Calculations on LiCaCl3 (R3c) with DD-PBE0 yield a calculated VBM–CBM gap of 8.9 eV.